First-principles data

With PBEsol, we obtain for triclinic Ba4Zn3HgAs4 (P1) (remark: without LO-TO splitting) a highest-frequency Γ mode without LO–TO splitting of 178 cm^-1.

Calculations on LaCuZn2 (R3m) with MACE-MPA-0 (machine-learned potential) yield a Voigt–Reuss–Hill shear modulus of 21.98 GPa, a Hill Young's modulus EH of 58.66 GPa, an elastic constant C11 of 99.78 GPa, an elastic constant C12 of 43.02 GPa, an elastic constant C13 of 44.06 GPa and an elastic constant C33 of 74.08 GPa.

With HSEsol, we obtain for hexagonal Ti2PtPdGa2 (P-6m2) (at 12 GPa) an atomic volume of 13.8 A^3/atom.

Calculations on HfZrCB (P4/mmm) with SCAN yield a calculated band gap of 0.00 eV.

With r2SCAN, we obtain for tetragonal InGaAl2N4 (P-42m) (biaxial ε∥ = +2%, (001) plane) a calculated lowest direct band-gap energy E_dir of 2.327 eV.

Calculations on tetragonal InAlTe2 (I4/mcm) with PBEsol yield a Voigt–Reuss–Hill shear modulus of 18.75 GPa, a Hill Young's modulus EH of 46.30 GPa, a VRH Poisson's ratio of 0.235, a longitudinal sound velocity vl (polycrystalline) of 3.081 km/s, a transverse acoustic velocity vT in polycrystalline form of 1.813 km/s and a Debye temperature (elastic) of 195.0 K.

Calculations on Hf2ZrWN4 (P3m1) with HSE12 yield a DOS near EF (about ±0.2 eV) of 0.160 states/eV per atom.

Calculations on MgHg2ZnTe4 (R3m) with r2SCAN yield an atomic volume of 33.3 A^3/atom.